Task: estimate the r²SCAN+rVV10 result for Pca21-phase ZrO₂ with yttrium on 6.25% of its cation sites, 1.56% of its O sites vacant to compensate and a further 1.56% vacant without compensation (fully relaxed, one Zr₃₀Y₂O₆₂ SQS, uniform shift-across (SA) switching path through Pbcm, O passing through the cation planes) (remark: this method missed its lab check; real films switch at far lower fields).
Answer: theoretical intrinsic coercivity from the steepest slope of the polarization-reversal path, forward 14.0 MV/cm and E_c (intrinsic, max. path slope, backward) 13.0 MV/cm

Task: estimate the harmonic transition-state theory on r²SCAN+rVV10//rev-vdW-DF2 result for the reaction Al(Me-amd)(CH3)2* → Al(CH3)2* + Me-amd* on Ru(10-11) (Me-amd: N,N'-dimethylacetamidinate) (remark: the same calculation in rev-vdW-DF2 missed its lab check on barriers).
Answer: log10(k_1/s⁻¹), forward step, T = 200 °C 8.3, log10(k_1/s⁻¹), forward step, T = 300 °C 9.2, log10(k_1/s⁻¹), forward step, T = 400 °C 9.8, log10 of the reverse rate constant in s⁻¹ at 300 °C, per site at unit coverages 5.6 and log₁₀ of the surface reaction probability per collision from the gas phase at 300 °C 0.0

Task: estimate the transition-state theory on r²SCAN+rVV10 result for the ligand transfer O* + SF4 → O-SF3* + F*, which hands F to a top Si atom (originally bonded to 4 O) on a-SiO₂ carrying 1.4 free OH nm⁻² (in-plane supercell area: 1.45 nm2) (remark: not checked against measurements; one patch of a glass that a learned potential made; the site is in a strained three-membered ring; the surface is metastable, as it has a lower form).
Answer: log10 of the reaction rate per free site (s⁻¹) from the gas at 1 Torr and 150 °C -0.4, log10 of the reaction rate per free site (s⁻¹) from the gas at 1 Torr and 250 °C -0.3, log10 of the reaction rate per free site (s⁻¹) from the gas at 1 Torr and 350 °C -0.2, log10 of the kinetic constant in s⁻¹ for the adsorbed molecule passing over the barrier at 150 °C 5.1, log10 of the kinetic constant in s⁻¹ for the adsorbed molecule passing over the barrier at 250 °C 6.3 and log10 of the kinetic constant in s⁻¹ for the adsorbed molecule passing over the barrier at 350 °C 7.1

Task: estimate the DFT (r2SCAN) result for an In atom (bonded to 5 O; 3.51 Å from the defect) at interstitial H (charge -1; as H on metal; nearest metals Zn at 1.6 Å, Zn at 1.7 Å, Ga at 2.7 Å, Zn at 3.1 Å and In at 3.1 Å) in reduced-density amorphous InGaZnO₄ (ρ = 5.24 g cm⁻³) (remark: such values missed their lab check, which had only other elements; a learned potential made the glass; usually not the lowest form at this charge).
Answer: nuclear quadrupole interaction constant C_Q(¹¹⁵In) -296 MHz and asymmetry parameter η of the electric field gradient tensor 0.64

Task: estimate the r²SCAN with semicore states result for an O atom (bonded to 1 In and 3 Zn at 1.93 to 2.18 Å) (the lower in coupling of 2 such) in amorphous InZnO_x (In/Zn = 1/1) (pristine structure from quench run 2) (remark: such values missed their lab check; a learned potential made the glass).
Answer: NQCC C_Q for ¹⁷O -2.00 MHz

Task: estimate the transition-state theory on HSE06-D3(BJ)//r²SCAN+rVV10 result for the reaction Si2H6(g) + H* → Si2H5* + H2(g) (exchange with a surface group; the molecule's Si atom gives one of its own H atoms to the leaving group, and takes the surface's) at a surface Si atom at a step's edge on H-terminated Si(001)-(2×1) with nonrebonded SB steps (4.73 nm² simulation cell) (remark: not checked against measurements).
Answer: log10 of the reaction rate per free site in s⁻¹ from the gas at 1 Torr and 400 °C -8.9, log10 of the reaction rate per free site in s⁻¹ from the gas at 1 Torr and 600 °C -5.9, log10 of the reaction rate per free site in s⁻¹ from the gas at 1 Torr and 800 °C -3.9, log10 of the reaction rate per free site in s⁻¹ from the gas at 1 Torr and 1000 °C -2.6, log10[k(400 °C)/s⁻¹], starting from the adsorbed state -1.8 and log10[k(600 °C)/s⁻¹], starting from the adsorbed state 1.7

Task: estimate the transition-state theory on r²SCAN+rVV10 result for bis(ethylbenzene)molybdenum adsorbed on a-Si₃N₄ with an areal density of 4.3 per nm² for NH₂ and 4.3 per nm² for NH (1.16 nm² periodic slab model) (remark: not checked against measurements; a structure isn't fully relaxed; crowded by its periodic images; one patch of a glass that a learned potential made; the slab has a lower form).
Answer: molecular desorption activation energy from the local Arrhenius slope at 250 °C 0.91 eV, log10 of the pre-exponential for desorption of the adsorbed molecule without reaction, in s⁻¹, at 250 °C 17.9, base-10 logarithm of the rate constant for desorption of the intact molecule in s⁻¹ at 150 °C 7.0, base-10 logarithm of the rate constant for desorption of the intact molecule in s⁻¹ at 250 °C 9.2, base-10 logarithm of the rate constant for desorption of the intact molecule in s⁻¹ at 350 °C 10.5 and base-10 logarithm of the rate constant for desorption of the intact molecule in s⁻¹ at 450 °C 11.5

Q: What does DFT (r2SCAN) give for N on O's site next to interstitial H in monoclinic ZrO2 in P21/c (charge +2, at a 3-fold site of O, C1 symmetry, atom: the defect's H, with 1 N as neighbours)?
A: The maximum eigenvalue of the atom's 3×3 on-site Hessian block (all other atoms frozen) is 39.9 eV/Å², the middle eigenvalue of the on-site force-constant matrix with all other atoms held fixed is 7.31 eV/Å², the on-site force constant along the softest direction (all other atoms fixed) is 2.16 eV/Å² and the E_ZP(H) − E_ZP(D) in the harmonic approximation is 96 meV.